Within r2SCAN, a (102) slab of Ba2O8Si3 (P21/c, no. 14) is found to have a surface energy per unit area of 0.79 J m-2.
A (01-18) slab of NaPSn (R3m, no. 160) was studied in r2SCAN+rVV10 (remark: may be polar), where its surface energy per unit area equals 0.66 J m-2.
A (221) slab of Cu2Se3SiTeZn (Cm, no. 8) was studied in r2SCAN, where its surface energy per unit area equals 0.42 J m-2.
The (100) surface of Zn3SbTe2 (Cmc21) was studied in r2SCAN, where its surface energy per unit area equals 0.32 J m-2.
Within r2SCAN+rVV10, a (100) slab of Ga3In2Na5O10 (I-4, no. 82) is found to have a surface energy per unit area of 1.19 J m-2.
A (11-2) slab of BN2Na3 (P21/c, no. 14) was studied in r2SCAN, where its surface energy per unit area equals 0.63 J m-2.
Within r2SCAN+rVV10, the (2-1-13) surface of Lu2HfSnS6 (R3) is found to have a surface energy per unit area of 0.68 J m-2.
Within r2SCAN+rVV10, the (013) surface of CaHg2Cd3F12 (Pmm2) is found to have a surface energy per unit area of 0.57 J m-2.
The (013) surface of Ba6NiBi2 (Amm2) was studied in r2SCAN (remark: perhaps lowered by a distortion), where its surface energy per unit area equals 0.32 J m-2.
Within r2SCAN, the (100) surface of SiSe2 (Ibam) is found to have a surface energy per unit area of 0.04 J m-2.
Within r2SCAN, a (010) slab of AlO4Pt (Cmmm, no. 65) is found to have a surface energy per unit area of 0.82 J m-2.
The (103) surface of CuHg2AlSe4 (I-4) was studied in r2SCAN+rVV10, where its surface energy per unit area equals 0.51 J m-2.
Within r2SCAN+U+rVV10, the (130) surface of CuTcO4 (Pbcn) is found to have a surface energy per unit area of 0.40 J m-2.
Within RPBE, a (010) slab of CoPd (Cmcm, no. 63) is found to have a surface energy per unit area of 1.35 J m-2.
Within r2SCAN+rVV10, the (0001) surface of K3SbO (P3m1) (remark: perhaps lowered by a distortion) is found to have a surface energy per unit area of 0.25 J m-2.
A (102) slab of OsPdRe3Ti5 (P4/mmm, no. 123) was studied in r2SCAN, where its surface energy per unit area equals 2.89 J m-2.
A (001) slab of KTaTe3W2 (P21/m, no. 11) was studied in r2SCAN+rVV10, where its surface energy per unit area equals 0.27 J m-2.
Within r2SCAN+rVV10, a (101) slab of chalcopyrite AlCuS2 is found to have a surface energy per unit area of 0.78 J m-2.
Within PBEsol, a (110) slab of IrPt7Ru8Sc15Si (Cm, no. 8) is found to have a surface energy per unit area of 2.10 J m-2.
The (11-1) surface of SnNb2AsO7F (Pc) was studied in r2SCAN+rVV10, where its surface energy per unit area equals 0.81 J m-2.
Within r2SCAN, the (110) surface of W2Mo2C3 (Pmn21) is found to have a surface energy per unit area of 3.20 J m-2.
Within r2SCAN, the (105) surface of Ni2Pt3 (I4/mmm) is found to have a surface energy per unit area of 1.75 J m-2.
Within r2SCAN, the (010) surface of Ti3VC3N (Pmmm) is found to have a surface energy per unit area of 1.58 J m-2.
A (101) slab of Ag4In2Mg13PbTe20 (I-4, no. 82) was studied in r2SCAN+rVV10 (remark: perhaps lowered by a distortion), where its surface energy per unit area equals 0.51 J m-2.